r2SCAN+rVV10 run on a free-standing (100) film of 6 cation layers cut from polar orthorhombic (Pca21) HfO2, polar axis c, 1×2 cell, bare, doped with 1 Ti for Hf per 51 Å² cell, dopants in the second cation layer (remark: not checked against measurements) finished: solution energy relative to rutile TiO2 and monoclinic HfO2 = 0.002 eV per Ti, ΔE_vac(doped) − ΔE_vac(undoped) with ΔE_vac taken as dopant-side face minus far face = -0.01 eV
r2SCAN on r2SCAN+rVV10 geometries run on unsupported 6-cation-layer ZrO2 (-111) slab cleaved from the monoclinic P21/c phase, bare, doped with 1 Ti for Zr per 44 Å² cell, dopants in the outermost cation layer (remark: not checked against measurements) finished: solution energy relative to rutile TiO2 and monoclinic ZrO2 = 0.215 eV per Ti, ΔE_vac(doped) − ΔE_vac(undoped) with ΔE_vac taken as dopant-side face minus far face = 0.21 eV